CaScHfIr2 [I-4m2] by r²SCAN → atomic volume 22 Å^3/atom
TiSbSe₄ [C2/m, #12] by r2SCAN+rVV10 → wavelength of the dip in R(λ) 510 nm, R at the reflectance dip 30 %